Calculations on Cr2F5 (C2/c) (temperature: 300, mass of: F, mass: 1.0) with Boltzmann equation in r2SCAN, with F's mass set to 1 yield a mean width of the phonons, as a share of their frequency, at 300 K by the Boltzmann equation in r2SCAN, with one element's mass changed of 2.35 %, a share of the lattice thermal conductivity that is tunnelling between modes at 300 K by the Boltzmann equation in r2SCAN, with one element's mass changed of 2.08 %, a share of the heat-carrying phonons' scattering that is by four-phonon collisions at 300 K by the Boltzmann equation in r2SCAN, with one element's mass changed of 17.9 % and a free path beyond which half of the heat is carried at 300 K by the Boltzmann equation in r2SCAN, with one element's mass changed of 36.0 nm.
With Boltzmann equation in r2SCAN+rVV10, with Ba's mass set to 39.1, we obtain for orthorhombic LiBa2AlGe2 (Ibam, #72) (temperature: 300, mass of: Ba, mass: 39.1) a mean width of the phonons, as a share of their frequency, at 300 K by the Boltzmann equation in r2SCAN, with one element's mass changed of 1.40 %, a share of the lattice thermal conductivity that is tunnelling between modes at 300 K by the Boltzmann equation in r2SCAN, with one element's mass changed of 4.00 %, a share of the heat-carrying phonons' scattering that is by four-phonon collisions at 300 K by the Boltzmann equation in r2SCAN, with one element's mass changed of 6.0 % and a free path beyond which half of the heat is carried at 300 K by the Boltzmann equation in r2SCAN, with one element's mass changed of 26.6 nm.